Simulation summary

DFT (r2SCAN) gives interstitial H near the interface of SiO2 with the polar 4H-SiC faces, (0001) and (000-1) (3.1 Å deep in amorphous SiO2, counted from interface 2 (C face (000-1) of 4H-SiC), coordinated by 1 O at charge +1, by 1 O at charge -1) (remark: one site in one model; shallow levels aren't counted; its rebonding leaves an atom further out short of a bond; the H stays a proton, with its electrons on the stack's own atoms) a stable charge with the Fermi level at the VBM of 4H-SiC of 0.00 e and a stable charge with the Fermi level at the CBM of 4H-SiC of -1 e.